DFT results

Compound & Space group & Case & Method & Remark & Result \\
\hline
Ru(CH$_3$C(CH)C(CH$_2$)CH$_3$)(CO)$_3$ on Ru(10$\bar{1}$5) & - & - & rev-vdW-DF2 & - & longest C-O bond length in the adsorbate 1.23 Å \\
wurtzite-structure (B4) CoO(0001) with 5.7 bridging OH per nm², standing in for the native oxide of cobalt & - & reaction [C2H3O2]* + HfCl4 → Cl* + [C2H3O2]HfCl3* at a full inhibitor layer of acetic acid (bound by AcOH + OH* → C2H3O2* + H2O; 5.7 per nm²), less one molecule per cell,, 1.40 nm² slab cell, gas phase at 10 Pa & transition-state theory on r²SCAN+rVV10 & not checked against measurements; from a constrained structure, not a true saddle; other bonds change too; the constraint may raise the top; the product can fall back, so it assumes a further step that takes 1 s; with estimated vibrations & log10 of the net turnover frequency in s⁻¹ at 150 °C, neglecting competing reactions -5.6; log10 of the net turnover frequency in s⁻¹ at 250 °C, neglecting competing reactions -2.1; log10 of the net turnover frequency in s⁻¹ at 350 °C, neglecting competing reactions -0.9 \\
reaction 2 Al(CH3CH(CH2)CH3)3(g) + Ni(acac)2(g) → Ni(s) + 2 Al(CH3CH(CH2)CH3)2(acac)(g) + 2 CH3C(CH2)CH3(g) + H2(g) & - & acac: acetylacetonate & rev-vdW-DF2 & this method missed its lab check, putting depositions too far uphill & reaction energy (electronic) -3.08 eV; Δ$_r$G at 200 °C, p$_i$ = 1 bar for every gas -4.65 eV; Δ$_r$G at 300 °C, p$_i$ = 1 bar for every gas -4.92 eV; Δ$_r$G at 400 °C, p$_i$ = 1 bar for every gas -5.20 eV \\
wolfram & No. 229 & Ni dissolved & RPBE on r²SCAN geometries & the same calculation in r2SCAN missed its lab check on differences between solutes & equilibrium vacancy-mechanism diffusion activation energy Q, measured from its lowest-energy site 4.57 eV \\
diamond cubic Si & Fd-3m & Sb on Si's site next to interstitial C, charge +1, atom: Si with 1 C at 1.77 Å, 2 Si at 2.31 Å and 1 Sb at 2.69 Å, 1.8 Å from the defect & PBEsol ΔSCF on r²SCAN geometries & such values missed their lab check; one k-point can split like atoms by about 0.3 eV; the frozen core may make Si's shifts 10 to 20% too large & Si 2p core-level shift relative to the perfect crystal 0.65 eV \\
reaction Al(CH3)(Cp)* → Al(CH3)* + (Cp)* on Al-terminated RuAl(100) & - & - & r²SCAN+rVV10//rev-vdW-DF2 & this method puts whole depositions too far uphill & energy change of the surface reaction, each species adsorbed on its own 0.59 eV \\
F on O's site in amorphous In-Ga oxide (In:Ga = 1:2) & - & at an O site originally bonded to Ga at 1.82 Å, In at 2.10 Å, In at 2.21 Å & hybrid DFT (HSE06) & a learned potential made the glass; not checked against measurements; one site in one model; includes a lasting rearrangement of the glass & (+1/-1) defect level below the bottom of the conduction band -0.44 eV \\
a Ga vacancy near the interface of Al2O3 on GaN(0001) & - & 4.2 Å into the GaN from interface 2, the N face, (000-1), of GaN against Al2O3, at a site bonded to 4 N, Fermi level at the VBM of GaN, against α-Ga & hybrid DFT (HSE06) & one site in one model; the defect moves or rebonds away from this site; includes a wider rearrangement of the stack; not converged with the cell's size; a hybrid's energy for a metal is a doubtful reference; not checked against measurements & E$_f$ (q = +3) 4.65 eV; E$_f$ (q = +2) 5.93 eV \\
amorphous oxide of In and Zn in the atomic ratio 1:1 & - & O atom (of those within 4 Å) whose 1s level changes most at an O vacancy (charge +2) & r²SCAN with half a core hole & such values missed their lab check; a learned potential made the glass; some sites aren't minima in HSE06; some sites include a lasting rearrangement of the glass & O K-edge XAS onset energy averaged over 16 sites (at a cross section of 0.25 Mb, broadened by 1 eV, aligned to the experimental ZnO peak) 531.22 eV; lowest O K-edge XAS onset energy among 16 sites (at a cross section of 0.25 Mb, broadened by 1 eV, aligned to the experimental ZnO peak) 530.48 eV; onset energy E$_{onset}$ of the O K absorption edge at 0.25 Mb (largest of 16 site values, 1 eV broadening, calibrated against the measured ZnO peak) 531.89 eV; SD (1σ) of the O K-edge XANES onset energy over 16 sites 0.38 eV; site-averaged oxygen K-edge X-ray absorption onset for the 6 atoms bound to 2 indium and 2 zinc (taken at 0.25 Mb after 1 eV broadening and calibration to the experimental peak of ZnO) 531.35 eV; site-averaged oxygen K-edge X-ray absorption onset for the 4 atoms bound to 3 indium and 1 zinc (taken at 0.25 Mb after 1 eV broadening and calibration to the experimental peak of ZnO) 531.30 eV \\
reaction MoCl(OH)(g) → Mo(OH)(g) + Cl(g) & - & - & CCSD(T)//ωB97X-D3(BJ) & not checked against measurements & bond dissociation energy at 0 K 4.23 eV \\
amorphous oxide of Ga and Zn in the atomic ratio 1:2 & - & Ga atom (bonded to 4 O; 3.19 Å from the defect) at an O vacancy holding one H (charge +1; as H on metal; the missing O was bonded to 2 Ga and 1 Zn; nearest metals Ga at 1.8 Å, Zn at 1.9 Å, Zn at 2.5 Å, Ga at 3.2 Å and Zn at 3.6 Å) & DFT (r2SCAN) & such values missed their lab check; a learned potential made the glass; includes a lasting rearrangement of the glass & gallium-71 quadrupolar coupling C_Q -25.3 MHz; quadrupolar asymmetry 0.57 \\
isolated neutral Cr–Hg diatomic system & - & lowest state found, E(AB) − E(A) − E(B) & scalar-relativistic PBE0 & not checked against measurements & interatomic potential at 1.3 Å 51.39 eV; interatomic potential at 1.4 Å 34.84 eV; interatomic potential at 1.5 Å 23.88 eV; interatomic potential at 1.6 Å 16.30 eV; interatomic potential at 1.8 Å 7.266 eV; interatomic potential at 2 Å 3.046 eV \\
CsCl-type LuPd & No. 221 & - & RPBE + Boltzmann transport with electron-phonon scattering & the same calculation in r2SCAN missed its lab check & phonon-limited electrical resistivity at 295 K 7.83 uOhm cm; electron mean free path at 295 K, ρλ/ρ$_{ph}$ 11.1 nm \\
RhH(PF3)4 adsorbed on Rh(111) precovered with 5.1 P per nm² & - & 1.57 nm² cell & r²SCAN+rVV10//rev-vdW-DF2 & the same calculation in rev-vdW-DF2 missed its lab check on clean surfaces; the slab's lower magnetic state isn't used & E$_{ads}$ (negative if bound) -0.72 eV \\
H interstitial in an amorphous Ga-Zn mixed oxide (Ga:Zn = 5:1 by moles of metal) & - & N = 174 atoms, sample 1 & DFT (r2SCAN) & a learned potential made the glass; the activation energy is too high, to judge by measurements & long-range diffusion barrier relative to the most stable site, q = +1 1.36 eV \\
SiMe3F adsorbed on fluorinated α-Al2O3(0001), with 15.3 bridging F per nm² & - & molecular adsorption, coverage 0.73 nm⁻² & r²SCAN+rVV10 & - & surface distortion energy 0.01 eV; E$_{def}$(adsorbate) 0.00 eV; interaction energy of the deformed adsorbate and surface -0.34 eV; adsorption energy contribution from nonlocal vdW correlation -0.24 eV \\
BPSG oxide with atomic ratios B/Si = 3/14 and P/Si = 2/14 (simulation cell Si$_{28}$B$_6$P$_4$O$_{75}$) & - & reaction P-O + HF → P-F + H-O of one molecule with one P-O bond, attack on P with 4 O ligands, at one bond of length 1.56 Å selected for a low TS, leaving O attached to 1 P and 1 Si at 147° relative to the bond & r²SCAN+rVV10 & the glass is a bond-switching model; other bonds change too; the highest of 3 saddles; the H passes by way of another atom; a higher saddle may lie on the way & zero-point vibrational energy (ZPVE) correction to the saddle-point energy relative to the free molecule and the gas-free glass 0.04 eV \\
Ni3Si & Pm-3m & randomly placed Ni vacancies, 5.8 per 100 lattice sites, or 8% of the Ni sites & LDA on PBEsol geometries & - & g(E$_F$), electronic density of states per atom at the Fermi level 0.44 states/(eV atom) \\
B1-phase ZnO with Sr occupying 8.33% of cation sites & - & fully relaxed, single Zn$_{44}$Sr$_4$O$_{48}$ SQS & DFT-LDA & the same calculation in HSE06 missed its lab check & computed bandgap (counting any defect levels) 1.24 eV \\
gaseous Ir(C5Me5)(CO)2 & - & name: dicarbonyl(pentamethylcyclopentadienyl)iridium & binary-encounter-Bethe (BEB) theory on Hartree-Fock orbitals with an ωB97M-V threshold & not checked against measurements; Hartree-Fock's electronic state may differ from DFT's & electron-impact total ionization cross section (TICS) at 8 eV 0.315 Å²; electron-impact total ionization cross section (TICS) at 10 eV 0.972 Å²; electron-impact total ionization cross section (TICS) at 12 eV 2.17 Å²; electron-impact total ionization cross section (TICS) at 15 eV 4.47 Å²; electron-impact total ionization cross section (TICS) at 20 eV 10.8 Å²; electron-impact total ionization cross section (TICS) at 30 eV 21.3 Å² \\
one Ca atom on a free-standing trigonal-prismatic (1H) MoS$_2$ monolayer missing two adjacent S atoms from its upper face & - & - & RPBE on r²SCAN+rVV10 geometries & not checked against measurements & through-layer migration barrier for an atom landing on the upper face, relative to its landing site 6.15 eV; permeation barrier through the sheet from the lower side, relative to the adsorption site where the atom lands 5.35 eV \\
Mo(110) slab with an adatom & - & reaction Mo(acac)3* → Mo(acac)3(g) at the added Mo atom (originally bonded to 4 Mo), 1.75 nm² slab cell & rev-vdW-DF2//r²SCAN+rVV10 & not checked against measurements; a state may be metastable & energy to desorb the etch product 7.13 eV \\
the gas-phase reaction B(OEt)3 → B(OEt)2 + OEt & - & - & PBE0-D3(BJ) & - & d(B-O) to the leaving ligand in the reactant 1.364 Å; Wiberg-Mayer bond order to the leaving group (total) 1.07; inverse compliance constant of the breaking bond 605 N/m; Bader charge of the leaving ligand in the reactant -0.79 e; D$_e$ (frozen fragment geometries) 567 kJ mol⁻¹ \\
gas-phase reaction PtCl4 → PtCl3 + Cl & - & - & PBE0-D3(BJ) & not checked against measurements; the functionals disagree widely & bond-breaking enthalpy at 298 K 192.0 kJ mol⁻¹; ΔS of reaction at T = 298 K and p = 1 bar 147 J/(mol K) \\